DFT results

LDA run on Ge5Si6Sn (Pm, monoclinic), substitutional B on the Si site (site 4 of 6), 1 in 24 (remark: doubtful: it includes the strain energy of another functional's geometry) finished: substitution energy = 0.75 eV
LDA run on CuAlTiS4 (Imma), neutral Ti-on-Al antisite, 28-atom cell, from the pure elements (remark: doubtful: it includes the strain energy of another functional's geometry) finished: formation energy = -1.22 eV